First-principles data

Within r²SCAN, of the electrons alone, at long wavelengths, monoclinic Y$_{3}$Sn$_{2}$SbTe$_{8}$ (C2/m) is found to have a birefringence magnitude of 0.255 and an index of refraction (n) of 3.475. Within r²SCANh, NdTiSbO6 (P312) (remark: 4f moments left out) is found to have a net spin moment of 0.00 μB/atom. Within r²SCAN, FePdSe (P4/nmm) is found to have a site magnetic moment (max.) of 3.31 μB, a magnetization of 0.00 T, a spin polarization ratio at the Fermi energy (absolute value) of 0.00 % and an energy of the lowest non-ferromagnetic order relative to the ferromagnetic state of -145 meV per magnetic atom. Within r²SCAN+U, tetragonal Na$_{2}$CeNiO$_{4}$ (P4$_{1}$22) is found to have a ρ$_{calc}$ of 5.17 g cm⁻³ and an energy relative to the most stable decomposition products of 51 meV per atom. Within r²SCAN+rVV10, monoclinic ZnN$_{2}$O$_{2}$F$_{4}$ (C2/m) is found to have a ρ$_{calc}$ of 3.20 g cm⁻³, an energy relative to the most stable decomposition products of 3 meV per atom and a cohesion energy of 3.49 eV/atom. Within Meep, on r²SCAN+rVV10 with the gap of HSE06, Pb10Hf3Sn7O30 (R3) is found to have a wire-grid PER at 193 nm of 36.8 dB and a transmission of the wire grid at 193 nm of 19 %. Within HSE06+D3, orthorhombic ZnGa$_{4}$Se$_{5}$ (Cmcm) is found to have a net spin moment of 0.00 μB/atom. Within r²SCAN, tetragonal FeCo$_{14}$Ge (P4/mmm) is found to have an energy width of the hyperbolic regime of 0.00 eV, an a* value of -2, a lowest principal plasma energy of 4.59 eV, a principal plasma energy ratio ħω_p,mid/ħω_p,max of 0.96, a planar-surface α$_{s}$ of 30 % and a −ε$_{1}$/ε$_{2}$ at 555 nm of 0.50.